Simulation summary

tetragonal MgAl3SnN5 (I-4)
functional: r²SCAN
formation enthalpy: -1.09 eV per atom

cubic HfPtGa (F-43m)
functional: r²SCAN
formation enthalpy: -0.90 eV per atom

Ba3VSe5 (I4/mcm)
functional: r2SCAN+rVV10
formation enthalpy: -1.88 eV per atom

Ag2Sc2SF6 (Fd-3m)
functional: r²SCAN
formation enthalpy: -3.06 eV per atom

tetragonal SrSnBi2 (P4/mmm)
functional: r2SCAN+rVV10
formation enthalpy: -0.46 eV per atom

orthorhombic Mn3Os2Si (Immm)
functional: r²SCAN
formation enthalpy: -0.23 eV per atom

half-Heusler ScPdSb (F-43m)
functional: r²SCAN
formation enthalpy: -1.14 eV per atom

hexagonal ThHfMoRe3 (P63mc), spin polarization neglected
functional: r²SCAN
formation enthalpy: -0.08 eV per atom

K2Ca9Ni6Ru18P24 (P4mm)
functional: r²SCAN
formation enthalpy: -0.91 eV per atom

trigonal Sc9Sb3N8 (P-3m1)
functional: GGA-PBEsol
formation enthalpy: -1.72 eV per atom

orthorhombic K2NaAu (Cmcm)
functional: r2SCAN+rVV10
formation enthalpy: -0.11 eV per atom

monoclinic K8FeSb7S16 (C2)
functional: r2SCAN+rVV10
formation enthalpy: -0.86 eV per atom

tetragonal Ni2Pt (I4/mmm)
functional: r²SCAN
formation enthalpy: -0.06 eV per atom

ScAu2In (Fm-3m)
functional: r²SCAN
formation enthalpy: -0.69 eV per atom

trigonal YCu2ScTe4 (P3m1)
functional: HSE
formation enthalpy: -1.04 eV per atom

tetragonal Ni2Cu7Be8Sn (P4/nmm)
functional: r²SCAN
formation enthalpy: -0.14 eV per atom